Simulation summary

Ir$_8$Rh$_2$Co (001) in C2/m (5.8 Å slab) was studied in PBEsol, where its calculated band-gap energy equals 0.00 eV.